DFT results

DFT (r2SCAN) gives a Ga atom (bonded to 4 O; 3.42 Å from the defect) at interstitial H (charge +1; as a hydroxyl; nearest metals Ga at 2.5 Å, Ga at 2.6 Å, In at 2.8 Å, Ga at 2.8 Å and In at 2.9 Å) in amorphous oxide of In and Ga in the atomic ratio 1:5 (remark: not checked against measurements; a learned potential made the glass; without the cell's charged background, about 0.2 eV higher per unit of positive charge; with the core hole its sign may differ) an initial-state Ga 1s core-level shift (CLS) from the mean Ga binding energy in the defect-free film of 0.13 eV and a change in the atom's initial-state Ga 1s binding energy on introducing the defect of 0.11 eV.
HSE06 on r2SCAN geometries gives an O atom (bonded to 2 In and 2 Zn; 3.68 Å from the defect) (the lower in coupling of 2 such) at interstitial H (charge -1; as a hydroxyl; nearest metals Zn at 2.5 Å, Zn at 2.8 Å, In at 2.8 Å, In at 2.8 Å and Zn at 2.8 Å) in amorphous oxide with a metal composition of In:Ga:Zn = 5:1:3 (remark: such values missed their lab check; a learned potential made the glass; it may ionize in a larger cell; metals trap two of the electrons, and in HSE06 such forms are almost never as stable as charge +1; includes a lasting rearrangement of the glass; the sign means little, as η is near 1) a C_Q (e²qQ/h) of ¹⁷O of -2.85 MHz.
r2SCAN+rVV10 predicts that a Ti atom (in C9H21O3Ti; bonded to 3 O, and to 2 O of the surface) of the adsorbed product of the step O-H* + Ti(OiPr)4 → O-Ti(OiPr)3* + iPrOH on amorphous HfO2 with 6.7 OH per nm² (coverage 0.84 per nm²) (remark: one small patch, and a learned potential made the glass; the product may have lower forms) has a min. Ti-O bond distance of 1.82 Å, a longest Ti–O bond of 2.06 Å, a closest Ti–O contact distance to the surface of 1.75 Å, a largest Ti(adsorbate)–O(surface) bond distance of 2.10 Å and a Δz above the uppermost heavy atom of the adsorbate-free surface of 0.1 Å.
r2SCAN+rVV10 gives the reaction Si-CH3 + H2S → Si-SH + CH4 of one molecule with one Si-CH3 bond in organosilicate glass (SiCOH) with CH3/Si = 1/3 (Si30C10O55H30 model) (transition-state structure for one Si–C bond (initially 1.84 Å) chosen for its low-lying TS, where the attacked Si has 3 O and 1 C neighbors and the leaving C has 3 H and 1 Si, at 111°, 111° and 111° to the bond) (remark: the glass is a bond-switching model) a ν_imag (rest of the glass frozen) of 617 cm-1, a Si–C distance (attacked atom to leaving atom) of 2.18 Å, a distance between the attacked Si and the S of the molecule of 2.64 Å, an internuclear distance r from the transferred H to the S of the attacking molecule of 1.85 Å and a distance between the leaving-group carbon and the transferring hydrogen of 1.27 Å.